Formula & Symmetry & System & Functional & F Bader charge [e] & Fluorine atomic volume V from Bader partitioning [Å3] \\
\hline
Ti₂AlN & P6₃/mmc, #194 & F bound to the Ti vacancy, 1 Al and 2 Ti around the fluorine atom & r²SCAN & -0.93 & 10.9 \\